## tetragonal CoAl₅Te₃O₁₈ (P4₂nm)
r2SCAN results
modulus of elasticity in shear: 145 GPa
modulus of elasticity: 360 GPa

## HfTiO4 (P2/c)
r2SCAN results
ρ: 7.26 g/cm3
energy relative to competing phases: 19 meV atom⁻¹
cohesive energy: 7.28 eV atom⁻¹
observed: HfTiO4 (Pbcn): density = 7.21 g/cm³

## cubic Fe₂VAl intermetallic (Fm3̄m)
r2SCAN results
ρ: 6.96 g/cm3
energy relative to competing phases: -43 meV atom⁻¹
cohesive energy: 4.66 eV atom⁻¹

## hexagonal hafnium nitride (HfN) (P6₃/mmc)
r2SCAN results
min ω_opt(Γ): 51 1/cm
maximum zone-center phonon frequency without the nonanalytic correction: 568 1/cm

## zinc-blende manganese selenide (F4̄3m)
r2SCAN results
ρ: 4.47 g/cm3
energy relative to competing phases: -204 meV atom⁻¹
cohesive energy: 3.82 eV atom⁻¹
observed: MnSe (cubic, Fm-3m): density = 5.45 g/cm³ (298 K); MnSe (α, Fm-3m): cohesive energy = 697.5 kJ/mol (298 K, mass spectrometry)

## monoclinic calcium metaborate (CaB₂O₄) (P2₁)
r2SCAN results
net magnetization: 0.00 Bohr magnetons per atom

## cubic copper gold oxide (Cu₃AuO₂) (I4₁32), (211) surface
r2SCAN+U results
remark: may be polar
specific surface energy: 0.95 J/m2

## AgPa3O2N4 (R-3m)
r2SCAN results
calculated lowest direct bandgap: 2.01 eV
calculated band gap with SOC: 1.83 eV

## cubic ordered ZnTe₀.₂₅Se₀.₇₅ (P4̄3m)
r2SCAN+rVV10 results
bulk modulus K: 63 GPa

## rhombohedral VCr₂MnAl intermetallic (R3m), (202̄5) surface
r2SCAN results
remark: may be polar
specific surface energy: 2.21 J/m2

## rhombohedral YNiBe₂ intermetallic (R3̄m), spin-orbit: if heavy
linear response in r2SCAN results
EPC constant λ: 0.50

## half-Heusler ZrPdPb
Slack's formula on r2SCAN's elastic constants results
lattice thermal conductivity at room temperature from the Slack model: 11.2 W/(m·K)

## monoclinic ordered RbInTe₀.₅S₁.₅ (C2/c)
r2SCAN+rVV10 with the gap of HSE06, with independent particles results
Im(ñ) of the film at 193 nm: 1.43
thin-film refractive index (n) at λ = 193 nm: 2.36

## BeSiN2 (Pca21)
r2SCAN+rVV10 results
modulus of elasticity in shear: 189 GPa
modulus of elasticity: 449 GPa

## hexagonal PtAuInBi intermetallic (P6̄m2)
r2SCAN results
atomic volume: 22.8 Å^3/atom

## orthorhombic KCuCrO₄F (Pna2₁)
r2SCAN results
ρ: 3.32 g/cm3
energy relative to competing phases: 7 meV atom⁻¹
cohesive energy: 4.41 eV atom⁻¹

## L12 AgAu₃(211) surface
r2SCAN results
vacuum work function: 4.86 eV

## orthorhombic GePS (P222₁)
r2SCAN results
modulus of elasticity in shear: 15 GPa
modulus of elasticity: 36 GPa

## orthorhombic Zn₂AsN₃ (Imm2), temperature: 300
HSE06 results
maximum directional lattice thermal conductivity κ_lat at room temperature (BTE with HSE06 force constants): 48.70 W/(m·K)
HSE06-BTE average κ_lat at room temperature with no isotope scattering: 44.76 W/(m·K)
four-phonon scattering fraction for heat-carrying phonons at room temperature (BTE, HSE06): 4.1 %
κ-weighted median phonon MFP (HSE06, BTE, 300 K): 224.8 nm
300 K lattice thermal conductivity (LTC) along a from the Peierls–Boltzmann equation using HSE06: 48.70 W/(m·K)
κ_ph,b (300 K, HSE06 BTE): 40.17 W/(m·K)

## RbMoO3 (Pm-3m)
r2SCAN, from the optical spectrum results
intraband plasma frequency: 4.95 eV

## orthorhombic W₁₂O₃₂N (Amm2)
r2SCAN results
bulk modulus K: 218 GPa

## tetragonal strontium copper silicide (SrCu₂Si₂) (I4/mmm), (103) surface
r2SCAN results
specific surface energy: 1.00 J/m2

## cubic ordered Rb₀.₁₂₅K₀.₈₇₅TaO₃ (Pm3̄m)
HSE06 results
calculated bandgap: 3.64 eV

## orthorhombic MgGa₂SiAs₄(010) surface (Pmn2₁)
r2SCAN+rVV10 results
specific surface energy: 0.74 J/m2

## tetragonal vanadium tungsten oxide (V₂WO₆) (P4₂/mnm)
r2SCAN+U results
remark: without LO-TO splitting
highest-frequency Γ mode without LO–TO splitting: 843 1/cm

## trigonal NaAgGaAlO₄ (P3m1)
r2SCAN+rVV10 results
net magnetization: 0.00 Bohr magnetons per atom

## trigonal gallium aluminum oxide (Ga₂Al₄O₉) (P3̄c1), temperature: 300
Boltzmann equation in the hybrid HSE06 results
average lattice thermal conductivity at room temperature from the Boltzmann transport equation (HSE06): 15.30 W/(m·K)
lowest principal lattice thermal conductivity κ_lat at room temperature with the HSE06 hybrid functional: 14.4 W/(m·K)
HSE06 Boltzmann-transport lattice thermal conductivity anisotropy (highest/lowest direction) at room temperature: 1.19
mean relative phonon linewidth at room temperature (BTE, HSE06): 1.15 %
ratio of coherences' conductivity κ_C to total lattice thermal conductivity at room temperature (Boltzmann equation, HSE06): 5.32 %

## hexagonal calcium carbide (CaC₆) (P6/mmm), spin-orbit: if heavy
isotropic Eliashberg theory in r2SCAN results
superconducting critical temperature T_c from the isotropic Eliashberg equations: 18.3 K
observed: CaC6 (R-3m): superconducting temperature = 11.5 K (highest reported value)

## cubic rhodium iridium phosphide (RhIrP) (F4̄3m), (110) surface
r2SCAN results
vacuum work function: 4.93 eV

## tetragonal Mn₂Al intermetallic (I4/mmm)
r2SCAN results
modulus of elasticity in shear: 76 GPa
modulus of elasticity: 176 GPa

## tetragonal Mn₂AlPN₄ (I4̄)
r2SCAN results
formation energy from the elements: -0.95 eV atom⁻¹

## NiPtO4 (I41md)
r2SCAN+U results
formation energy from the elements: -0.74 eV atom⁻¹